| Crystal | Space group | System | Method | Remark | Result |
|---|---|---|---|---|---|
| Te2O2SeS | Pm | +2% biaxial strain in the (001) plane, other dimensions held | SevenNet-l3i5+D3(BJ) (machine-learned potential) | doubtful: it relaxed to a cell whose proportions differ from the given one's by over 8% | energy relative to the unstrained structure 4.541 meV atom⁻¹; avg. in-plane stress (+ = tension) 1.929 GPa |
| hexagonal titanium diboride | - | +1.12% shear strain between [1-100] and [11-20] | SevenNet-0 (machine-learned potential) | - | energy relative to the unstrained structure 0.432 meV atom⁻¹; shear stress component 1.442 GPa |